Simulation summary

Formula, Symmetry, System, Theory, Remark, Result
La2Au4Ga3Si, C222, -, vdW-DF3-opt2, -, density of states within about 0.4 eV of the Fermi level 0.508 states/eV per atom
Sn₅Ge₇, Cm, "indium at the tin position (site 2 of 5), 1 of 10 replaced", r2SCAN+SOC, -, density of states within about 0.4 eV of the Fermi level 0.143 states/eV per atom
Ag₂Au₆Sn, Imm2, -, r2SCAN, -, density of states within about 0.4 eV of the Fermi level 0.286 states/eV per atom; energy of mixing from Au8Sn and Ag8Sn in the I4/mmm structure -39.41 meV/atom
W₂Sn₂Te₅S₃, P1, -, rVV10, -, density of states within about 0.4 eV of the Fermi level 0.507 states/eV per atom; shear modulus (Hill average) 10.16 GPa; Young's modulus (Hill average) 27.09 GPa; highest zone-centre vibration of the computed cell 325.6 cm⁻¹; energy of mixing from WSnTe4 and WSnS4 in the Cm structure -10.27 meV/atom; Poisson's ratio (Hill average) 0.333
Ti3AlC, R-3m, "Cl substituting for C, 1 in 7", HSE03, -, density of states within about 0.4 eV of the Fermi level 0.618 states/eV per atom
ScAl₂Si, P4/mmm, "nickel at the aluminum position, 1 of 16 replaced", optPBE-vdW, doubtful: the result may owe much to the strain of another method's geometry, density of states within about 0.4 eV of the Fermi level 0.433 states/eV per atom
Ba3Ga2Ge2, Immm, "Sn substituting for Ga, 1 in 10", HSE06, -, density of states within about 0.4 eV of the Fermi level 0.305 states/eV per atom
Hf₂Si, I4/mcm, "rhodium at the silicon position, 1 of 8 replaced", PBEsol, -, density of states within about 0.4 eV of the Fermi level 0.667 states/eV per atom
TaSn₃SSe₇, P3m1, "yttrium at the tantalum position, 1 of 4 replaced", optB88-vdW, -, density of states within about 0.4 eV of the Fermi level 0.161 states/eV per atom
Rh₃PtGa₂, P2/m, -, AM05, -, density of states within about 0.4 eV of the Fermi level 0.722 states/eV per atom
Ta₈Nb₂MoW, I4/mmm, -, PBEsol, -, density of states within about 0.4 eV of the Fermi level 1.132 states/eV per atom; energy of mixing from Ta4NbW and Ta4NbMo in the P4/mmm structure 0.844 meV/atom
Ta3ReSe8, Imm2, "neutral Re-on-Ta antisite (site 2 of 2), 24-atom cell", optPBE-vdW, "doubtful: the average over energy may be far from the value at the Fermi level itself, and can even change the other way", density of states within about 0.4 eV of the Fermi level 0.184 states/eV per atom